When interstitial oxygen in low-density amorphous InGaZnO$_4$ (5.24 g/cm³) (at a site where it rests at charge 0 as a peroxide ion, with O bonded to Ga at 1.86 Å, In at 2.18 Å, and O bonded to Zn at 2.02 Å, In at 2.18 Å, Fermi level at the conduction band minimum, against ½O2) is calculated with DFT-HSE06 (remark: a learned potential made the glass; not checked against measurements, and a related check on crystals missed; a single hole may be bound too weakly; one site in one model), the formation energy (charge -1) is 0.33 eV.

When Mg-site Sb in MgO (magnesium oxide) is calculated with DD-RSH-CAM (remark: the host's gap may be too wide), the transition level above valence band (+3/+1) is 4.74 eV, the transition level below conduction band (+3/+1) is 3.78 eV, the transition level above valence band (+1/-1) is 7.22 eV and the transition level below conduction band (+1/-1) is 1.31 eV.

When β-Ga2O3 (C2/m) with Ge on 4.17% of the Ga sites (1.6×10²¹ cm⁻³) (periodic array of neutral dopants, site beside 4 O, at the undoped r2SCAN lattice, site symmetry m, no spin-orbit coupling) is calculated with TASK on r²SCAN geometries (remark: the same calculation in HSE06 missed its lab check; another form is close in energy, and other methods may prefer it), the optical effective mass along a (undoped host with as many electrons in rigid bands) is 0.517 m_e, the optical effective mass along b (undoped host with as many electrons in rigid bands) is 0.482 m_e and the optical effective mass normal to a and b (undoped host with as many electrons in rigid bands) is 0.480 m_e.

When the Si vacancy on Si/Ti-terminated FeB-type TiSi(010) (ideal cut) is calculated with r²SCAN + transition-state theory with r²SCAN vibrations (remark: this method missed its lab check on pure metals' adatoms; uses lower magnetic states in which it wasn't relaxed; this ideal face wouldn't be stable in equilibrium), the log10 of the defect's own diffusion coefficient in cm²/s at 300 °C (across [001]) is -11.1, the log10 of the surface mass-transport diffusivity δD in cm³/s at 100 °C (across [001], stoichiometric crystal) is -41.8, the log10 of the surface mass-transport diffusivity δD in cm³/s at 300 °C (across [001], stoichiometric crystal) is -30.4 and the log10 of the surface mass-transport diffusivity δD in cm³/s at 400 °C (across [001], stoichiometric crystal) is -27.2.

When interstitial Cu in amorphous Si$_2$N$_2$O (q = 0, average of the lowest-energy sites of the cells) is calculated with DD-PBE0 on r²SCAN geometries (remark: not checked against measurements; a learned potential made the glass; charge or spin leaves the guest in some cells; the guest binds to a flaw of the glass in some cells), the solution energy (against a free Cu atom) is -1.08 eV.

We ran ωB97M-V//r²SCAN+rVV10 on atomic O adsorbed on α-cristobalite SiO2(101) with 4.9 NH2 per nm² (coverage 0.61 per nm²) (remark: not checked against measurements; the surface is metastable, as it has a lower form; at best metastable, as a reacted form is lower in r2SCAN+rVV10) and found that its adsorption energy (negative if bound) is -1.95 eV and its adsorption energy (against half a free O2 molecule) is 0.72 eV.

When Hf$_{0.5}$Zr$_{0.5}$O$_2$ (polar orthorhombic Pca2₁) doped with La on 6.25% of the cation sublattice and charge-balanced by vacancies on 1.56% of O sites ((111)-oriented film, ε = +2% (biaxial), one Hf$_{15}$Zr$_{15}$La$_2$O$_{63}$ special quasirandom structure, monodomain, x1 along the long cell axis, x3 along P referenced to fluorite) is calculated with DFT-r2SCAN (remark: not checked against measurements), the elastic constant C44 is 75 GPa, the elastic constant C55 is 49 GPa and the elastic constant C66 is 88 GPa.

We ran PBEsol ΔSCF on r²SCAN geometries on the N-Sn pair (N$_{O}$–Sn$_{Ga}$) in β-gallium(III) oxide (C2/m, monoclinic) (charge 0, on the O site with 4 Ga at 1.87 to 2.07 Å and the Ga site with 6 O at 1.94 to 2.07 Å, atom: N with 3 Ga at 1.87 to 2.00 Å and 1 Sn at 2.06 Å, part of the defect) (remark: such values missed their lab check) and found that its core-level N 1s binding-energy shift (relative to N on O's site at charge -1) is 0.71 eV.